Simulation summary

We ran r2SCAN on FeB-type MnB [Pnma] and found that its shear modulus G is 194 GPa and its Young's modulus is 471 GPa. We ran r²SCAN+U on Ni3O4 [Cmmm] and found that its shear modulus G is 89 GPa and its Young's modulus is 226 GPa. When Cs2V5O13 [I4mm] is calculated with r2SCAN, the shear modulus G is 17 GPa and the Young's modulus is 39 GPa. When LaGeH [Pnma] is calculated with r2SCAN, the shear modulus G is 49 GPa and the Young's modulus is 121 GPa. When Ti4CN3 [Pm-3m] is calculated with r2SCAN, the shear modulus G is 211 GPa and the Young's modulus is 509 GPa. When BaTi(PO4)2 [C2/c] is calculated with r2SCAN, the shear modulus G is 43 GPa and the Young's modulus is 106 GPa. When SrCaMgBi2 [Cmc21] is calculated with r²SCAN+rVV10, the shear modulus G is 24 GPa and the Young's modulus is 58 GPa. When LiMnTiO4 [P4322] is calculated with r²SCAN+U, the shear modulus G is 67 GPa and the Young's modulus is 171 GPa. We ran r2SCAN on Sr2Zn6Si3 [P-62m] and found that its shear modulus G is 49 GPa and its Young's modulus is 119 GPa. We ran r²SCAN+rVV10 on BeZnSi2P4 [I-4] and found that its shear modulus G is 67 GPa and its Young's modulus is 164 GPa. We ran r2SCAN on LiHoRh2 [Fm-3m] and found that its shear modulus G is 39 GPa and its Young's modulus is 105 GPa. We ran r²SCAN+rVV10 on MgZnSeS [P3m1] and found that its shear modulus G is 23 GPa and its Young's modulus is 61 GPa. When AgHg2GaSe4 [I-42m] is calculated with r2SCAN, the shear modulus G is 15 GPa and the Young's modulus is 42 GPa. When CaPdP2O7 [Imma] is calculated with r2SCAN, the shear modulus G is 39 GPa and the Young's modulus is 101 GPa. We ran r²SCAN+rVV10 on Ru5Rh4 [R-3m] and found that its shear modulus G is 187 GPa and its Young's modulus is 469 GPa. We ran r2SCAN on TaPd9Sn2 [P4/mmm] and found that its shear modulus G is 55 GPa and its Young's modulus is 150 GPa. When Heusler Fe2CrAl is calculated with r2SCAN, the shear modulus G is 82 GPa and the Young's modulus is 204 GPa. We ran r2SCAN on ZrTiIr [I4mm] and found that its shear modulus G is 68 GPa and its Young's modulus is 181 GPa. We ran r²SCAN+U on MnSn(BO3)2 [R-3] and found that its shear modulus G is 73 GPa and its Young's modulus is 189 GPa. When BiTiRuO6 [P312] is calculated with r2SCAN, the shear modulus G is 67 GPa and the Young's modulus is 174 GPa. When Sr7Pd5 [C2/m] is calculated with r2SCAN, the shear modulus G is 13 GPa and the Young's modulus is 34 GPa. We ran r²SCAN+U on ilmenite NaBiO3 [R-3] and found that its shear modulus G is 32 GPa and its Young's modulus is 82 GPa. We ran r²SCAN+rVV10 on TlSn4S8 [C2/m] and found that its shear modulus G is 13 GPa and its Young's modulus is 34 GPa. We ran r2SCAN on V6FeGe [Pm-3] and found that its shear modulus G is 95 GPa and its Young's modulus is 243 GPa.